First-principles data

Compound; Space group; System; Method; Calculated E_gap [eV]; experiment
hexagonal strontium nitride iodide; P6_3/mmc; at 0.5 GPa; GGA-PBEsol; 1.93; -
monoclinic GeAsSe; C2/m; -; HSE06+D3(BJ); 0.97; -
monoclinic YAgS2; P2/m; -; HSE06; 3.01; -
rhombohedral magnesium telluride; R-3m; +2% uniaxial strain along [11-20], other dimensions held; r2SCAN+D3(BJ); 2.45; unstrained MgTe (zincblende, F-43m): band gap = 3.4 eV (direct, low temperature)
tetragonal LuCr2Si2; I4/mmm; -; GGA-PBEsol; 0.00; -
MgLa2HfO6; R-3; -; DD-RSH-CAM; 7.45; -
monoclinic gallium orthoniobate; C2/m; -; M06; 6.01; -
monoclinic CsRbPb2F6; Pm; -; evGW@r2SCAN; 7.49; -